glassy SrTiO₃, reaction Sr-O + H2 → Sr-H + H-O of one molecule with one Sr-O bond, one 2.59 Å bond taken as typical, Sr (attacked, 7 O neighbours) and O (leaving, 1 Ti and 3 Sr neighbours at 89°, 97° and 110° to the bond), once reacted
functional: r²SCAN+rVV10
remark: a learned potential made the glass; other bonds change too; reducing the cations instead may be far more favourable; the attacked bond doesn't fully break
partial charge of the attacked strontium from Bader analysis: 1.63 e
net atomic charge of the leaving O from Bader analysis: -1.36 e
Bader charge of the molecule-derived attacking H: -0.55 e
net Bader charge on the transferring H: 0.63 e